| Compound | Symmetry | System | Method | Electron affinity [eV] |
|---|---|---|---|---|
| Cd2HgS2Te(100) slab | #119 | 10.8 Å thick film | vdW-DF3-opt1 | 4.79 |